Simulation summary

| formula | system | method | remark | result |
|---|---|---|---|---|
| the reaction Ru(C2H5)Cp(CO)2* → RuCp(CO)2* + C2H5* on Ru(10-15) precovered with 8.9 NH per nm² | 1.69 nm² cell | harmonic transition-state theory on RPBE//rev-vdW-DF2 | may be too fast, as any rise to the separated fragments isn't counted | decadic logarithm of the reactive sticking coefficient at 300 °C in the absence of blocking by the layer -34.4 |
| amorphous Ga-Zn oxide (Ga:Zn = 5:1) | O atom (bonded to 3 Ga and 1 Zn; to 3 Ga without the defect; 3.33 Å from the defect) at an O vacancy (charge 0; the missing O was bonded to 3 Ga; nearest metals Ga at 1.2 Å, Ga at 1.7 Å, Ga at 2.6 Å, Ga at 3.1 Å and Ga at 3.1 Å) | DFT-r2SCAN | not checked against measurements; a learned potential made the glass; includes a lasting rearrangement of the glass; with the core hole its sign may differ | initial-state ΔBE(O 1s) vs. the O mean in the defect-free film 0.26 eV; initial-state O 1s core-level binding energy shift relative to the same atom in the defect-free structure -0.01 eV |
| otherwise clean Si(001)-2×1 | band of the rock of SiH2 bonded to two Ge (one mode per cell) at the reacting site before the step SiH2* → SiH* + H* (bridging neighbouring atoms of two dimers in one row (Ge and Ge)), 2.4 nm² cell | DFT-PBEsol | not checked against measurements | I_IR per cell (E ⊥ surface) 0.5 km/mol |
| amorphous Ga2O3 | Ga atom (bonded to 4 O at 1.83 to 1.96 Å), defect-free, quenched sample 7 | LAK on r²SCAN geometries | such values missed their lab check; a learned potential made the glass | ⁷¹Ga QCC (C_Q) 22.8 MHz |